DFT results

Q: What does r2SCAN+rVV10 give for La₂SiP (space group No. 63)?
A: The C_abs/V of a small sphere in water (400–700 nm) is 13 μm²/μm³ and the C_abs/V of a small sphere in water (700–1350 nm) is 6.6 μm²/μm³.

Q: What does r2SCAN give for WFe₄Al (space group No. 216)?
A: The C_abs/V of a small sphere in water (400–700 nm) is 10 μm²/μm³ and the C_abs/V of a small sphere in water (700–1350 nm) is 3.6 μm²/μm³.

Q: What does r2SCAN give for SrZrPd₆ (space group No. 123)?
A: The C_abs/V of a small sphere in water (400–700 nm) is 12 μm²/μm³ and the C_abs/V of a small sphere in water (700–1350 nm) is 3.7 μm²/μm³.

Task: estimate the r2SCAN result for Pt₃AuAs₈ (space group No. 148).
Answer: C_abs/V of a small sphere in water (400–700 nm) 7.9 μm²/μm³ and C_abs/V of a small sphere in water (700–1350 nm) 2.3 μm²/μm³